Simulation summary

With r2SCAN+rVV10 with HSE06 band edges, we obtain for Im-3m K(111) on I41/amd GdVO4(100) (remark: this method failed a lab check: a barrier's change between two metals on one substrate; 4f levels left out) an electron barrier of 0.332 eV and a hole barrier of 4.13 eV.